First-principles data

hybrid DFT (HSE06) gives Ti in an interstitial position in InAl3As4 in P-43m (an ordered alloy) a nearest-neighbor Ti-As distance (charge state +3) of 2.45 angstrom, a nearest-neighbor Ti-Al distance (charge state +2) of 2.71 angstrom and a nearest-neighbor Ti-Al distance (charge state +1) of 2.66 angstrom.
binary-encounter-Bethe (BEB) theory on Hartree-Fock orbitals with an ωB97M-V threshold predicts that gaseous AlH3(NCMe) (name: (acetonitrile)trihydridoaluminium) (remark: this method missed its lab check) has a σ_max (total electron-impact ionization) of 10.5 Å².
LC-ωPBE-D3(BJ)/SMD//B3LYP-D4 predicts that H2O2/HF oxidation of the Ge-H bond in the germanium cluster model Ge(GeH3)3-H, in water (3 further explicit waters, etchant at 1 mol/L, its parts already together, one-step oxidation) (remark: this method missed its lab check; the change with temperature is unreliable; B3LYP-D4 and ωB97M-V disagree, so the saddle may be misplaced; ωB97M-V's barriers for Ge and SiGe are far above those from measured etch rates) has a per-bond log10 TST rate (rate in s⁻¹) for 1 M preassociated etchant at T = 80 °C of -11.8.
rev-vdW-DF2 gives an ordered monolayer of the thiol C12H26S (R-SH → RS* + H*, R = dodecyl, H* on a surface anion) on unmodified RuO2 (110) surface (5.1 molecules per nm², 2 per cell) (remark: not checked against measurements; r2SCAN+rVV10's magnetism here may be an artefact; a packing that reacted further is lower, so the layer may not last; without spin, though the layer may be magnetic) a monolayer formation energy per molecule from the uncoated substrate and the vapor (negative values favorable) of -2.70 eV and a monolayer formation energy per unit area from the uncoated surface and the gas (negative if favourable) of -13.8 eV/nm².